First-principles data

Calculations on the MnFe4Co(11-20) surface in P3m1, trigonal (4.9 Å film) with PBEsol (remark: doubtful) yield a mean nearest-neighbour (NN) spacing of 2.305 angstrom, a vertical distance between the film's topmost and bottommost nuclei of 4.081 angstrom and a minimum nearest-neighbour distance of 2.260 angstrom.

Calculations on the ScZrS(100) surface in P4/nmm, tetragonal (9.0 Å film) with r2SCAN yield a mean nearest-neighbour (NN) spacing of 2.541 angstrom, a vertical distance between the film's topmost and bottommost nuclei of 7.497 angstrom and a minimum nearest-neighbour distance of 2.463 angstrom.

With r2SCAN+rVV10, we obtain for a sheet of Cu2MoSe4 in I-42m (3 layers) a mean nearest-neighbour (NN) spacing of 2.373 angstrom, a separation of the outermost nuclei along the surface normal of 13.55 angstrom and an avg. interlayer spacing of 5.373 angstrom.

Calculations on the In2GaAlTe4(100) surface in I-42m, tetragonal (8.3 Å film) with HSE06 yield a mean nearest-neighbour (NN) spacing of 2.818 angstrom, a vertical distance between the film's topmost and bottommost nuclei of 7.127 angstrom and a minimum nearest-neighbour distance of 2.608 angstrom.